Formula; Symmetry; System; Theory; Remark; Result
intermetallic Zr₆IrSn₂; P6̄2m, No. 189; substitutional Pb on the Sn site (Pb_Sn), substituted fraction x = 1/6; DFT-LDA; -; density of states within about 0.4 eV of the Fermi level 1.035 states/eV per atom
intermetallic TiAgZn₆; P4/mmm, No. 123; substitutional Zr on the Ti site (Zr_Ti), substituted fraction x = 1/4; HSEsol; -; density of states within about 0.4 eV of the Fermi level 0.268 states/eV per atom
strontium arsenide; Immm, No. 71; -; HISS; -; calculated band gap 0.86 eV
Mn₂CuGe (manganese copper germanide); P4/mmm, No. 123; neutral Cu vacancy (V_Cu), 32 atoms per supercell; BLYP; -; "density of states within about 0.4 eV of the Fermi level 0.709 states/eV per atom; spin polarisation near the Fermi level -28.16 %; net spin moment of the cell 43.19 μB; largest spin moment on one atom 2.768 μB"
intermetallic MnAl₃; P4₂/mnm, No. 136; -; GGA-PBEsol; without LO-TO splitting; highest zone-center phonon 429 cm⁻¹
intermetallic PdNi₂; P3̄m1, No. 164; (101̄0)-oriented surface, slab thickness = 9.0 Å; vdW-DF2; -; magnetic moment 0.54 μB per atom
Sc2Pd2Ga; Immm; (001) surface, 11.5 Å film; PBEsol+D3(BJ)+SOC; doubtful: it includes the strain energy of another functional's geometry; surface energy 2.02 J/m²
Pt3TeSe5; R3; sheet, 1 layer; HSE06+D3(BJ); -; calculated band gap 1.74 eV
YSc5C2; C2/m; -; GGA-PBEsol; doubtful: it relaxed to a cell whose proportions differ from the given one's by over 8%; bulk modulus 73 GPa
ordered InP₀.₅Sb₀.₅; Pm, No. 6; neutral In vacancy (V_In) (site 5 of 6), 24 atoms per supercell; r²SCAN; -; "mean outward shift of the defect site's first shell of neighbours -0.656 Å; largest shift of a host atom 2.375 Å"
Cs₂MgCl₄ (cesium magnesium chloride); I4/mmm, No. 139; (001)-oriented surface, slab thickness = 8.4 Å; TPSS; -; electron affinity 0.81 eV
MgMoN2; P63/mmc; W substituting for Mo, 1 in 8; HSE; doubtful: it includes the strain energy of another functional's geometry; substitution energy -0.07 eV
ordered Hf₀.₂Zr₀.₈C; I4/mmm, No. 139; -; PET-OMat-S (machine-learned potential); -; formation energy -0.93 eV per atom
Cs₂ThCl₆ (cesium thorium chloride); Fm3̄m, No. 225; -; MN12-SX; -; "calculated widest gap near the Fermi level 6.276 eV; calculated gap between filled and empty levels 6.276 eV"
YSc4Ir5; P4/mmm; -; SevenNet-l3i5 (machine-learned potential); -; formation energy -0.98 eV per atom
intermetallic Ti₃Fe₂Ga; P4/mmm, No. 123; (110)-oriented surface, slab thickness = 8.2 Å; PET-OMat-S (machine-learned potential); -; surface energy 1.86 J/m²